First-principles data

formula	space group	system	functional	cell volume per atom [Å³ per atom]
Ag3SO4F	P-43m	under uniaxial strain of -2% in the [110] direction	HSE06	14.3
NiAs-type baria	-	relaxed from P63/mmc	LDA	19.3
NiWTe	P3m1	-	rVV10	18.0
C2I4S2	P21/c	-	PET-MAD-S 1.6+D3(BJ) (machine-learned potential)	30.8